First-principles data

HSE12s gives hexagonal Hf4GaSnN2(11-20) in #187 (film 8.0 angstroms in thickness) a DOS near EF (about ±0.2 eV) of 0.309 states/eV per atom.
rev-vdW-DF2 gives the (110) surface of LiNbOsSn in F-43m (13.4 Å film) (remark: doubtful: it includes the strain energy of another functional's geometry) a surface energy of 2.0 J/m^2.
DFT (PBEsol) gives monoclinic ordered Hf0.5Ti0.5Ni(010) in #11 (film 5.9 angstroms in thickness) a surface energy of 2.3 J/m^2.
hybrid DFT (HSE06) gives orthorhombic K2Pd2CoS4 in #69 a theoretical band gap of 1.6 eV.
r2SCAN+rVV10 predicts that W_Cr in tetragonal Ti2CrPt9 in #123 (1 of 4 replaced) has a DOS near EF (about ±0.4 eV) of 0.584 states/eV per atom, a spin polarization around the Fermi energy of 35.09 % and a largest local magnetic moment (spin contribution) of 3.673 μB.
r2SCAN+SOC predicts that W_Ta in tetragonal Ta4FeP in #124 (1 of 16 replaced) has a substitution energy of 0.6 eV.
LC-ωPBE predicts that Pb_Sc (site 2 of 3) in monoclinic Sc3InAl2N6 in #6 (1 of 12 replaced) has a theoretical energy separation between the highest filled and lowest empty states of 5.354 eV, a total magnetic moment per cell of 1 μB and a largest local magnetic moment (spin contribution) of 0.232 μB.
DFT (r2SCAN) predicts that the (100) surface plane of monoclinic niobium diarsenide (NbAs2) in #12 (film 16.3 angstroms in thickness) has a workfunction of 4.9 eV.
DFT (PBEsol) predicts that tetragonal Zr2Nb in #129 has a DOS near EF (about ±0.2 eV) of 1.456 states/eV per atom.
DFT (PBEsol) gives orthorhombic CsRbNa2SeS in #44 an effective mass of electrons of 0.25 m_0.
DFT (PBEsol) gives hexagonal HfZrSbAs(11-20) in #187 (film 7.7 angstroms in thickness) a DOS near EF (about ±0.2 eV) of 0.692 states/eV per atom.
DFT (r2SCAN) predicts that W_Mo in cubic TiTaMoRu in #216 (1 of 8 replaced) has a substitution energy of 0.4 eV.
hybrid DFT (HSE06) gives trigonal YSc2S3(10-10) in #164 (film 12.9 angstroms in thickness) a DOS near EF (about ±0.2 eV) of 0.403 states/eV per atom.
hybrid DFT (HSE06) predicts that Mn_Fe in tetragonal LaFeCN in #129 (1 of 8 replaced) (remark: doubtful: the cells may be in different spin or electronic states, so their differences needn't come from the stated change) has a substitution energy of -7.5 eV.
DFT (r2SCAN) gives neutral Te_In (site 1 of 2) in tetragonal NiIn2Te4 in #82 (35-atom simulation cell) a mean outward NN displacement Δr around the defect of 0.148 Å and a greatest distance moved by any host atom of 0.204 Å.
hybrid DFT (HSE06) predicts that Zr_Sn in kesterite CZTSe (1 of 5 replaced) has a theoretical maximum bandgap in the neighbourhood of the Fermi energy of 1.065 eV and a theoretical energy separation between the highest filled and lowest empty states of 1.065 eV. In the lab, undoped Cu2ZnSnSe4 (I-4) shows a band gap of 1.0 eV (direct).
DFT (PBEsol) predicts that P_Te in tetragonal Sr2OTe in #129 (1 of 8 replaced) has a total magnetic moment per cell of 1 μB.
DFT (r2SCAN) gives cubic CaMgAgGa in #216 a lattice parameter a of 6.972 Å, a D_calc of 4.743 g cm⁻³, a nearest-neighbor distance averaged over all atoms of 3.019 Å and a closest atom–atom distance of 3.019 Å.
DFT (PBEsol) predicts that rhombohedral BaNi2Ge in #166 has an elastic stiffness constant C13 of 30.96 GPa, an elastic stiffness constant C33 of 110.3 GPa, an elastic stiffness constant C44 of 11.88 GPa, a Voigt-Reuss-Hill Poisson ratio ν_VRH of 0.328, a longitudinal wave velocity of the polycrystalline aggregate of 4.064 km s⁻¹ and a transverse elastic wave velocity in the polycrystal of 2.057 km s⁻¹.
r2SCAN+SOC predicts that neutral Si_Pd (3-fold site) in monoclinic Ru3PtPd2Si3 in #6 (36-atom simulation cell) (remark: doubtful: the cell, or its vacuum, may be too small for this result) has a DOS near EF (about ±0.4 eV) of 0.599 states/eV per atom.
WC gives neutral V_O (next to 1 Hf and 2 Ti) in monoclinic Hf2TiGeO8 in #10 (24-atom simulation cell) (remark: doubtful: the moment doesn't fit the electron count, so bands are partly filled on this k-mesh) a total magnetic moment per cell of 1.804 μB and a largest local magnetic moment (spin contribution) of 0.682 μB.
r2SCAN+D3(BJ)+SOC predicts that trigonal Ca2Pd6Sn(0001) in #164 (film 6.0 angstroms in thickness) has a DOS near EF (about ±0.2 eV) of 0.252 states/eV per atom.
hybrid DFT (HSE06) gives Ni_Ir in D019 WIr3 (1 of 18 replaced) a DOS near EF (about ±0.4 eV) of 0.440 states/eV per atom.
DFT (PBEsol) predicts that orthorhombic W4RuIr3 in #42 has an atomic volume of 15 Å³ per atom.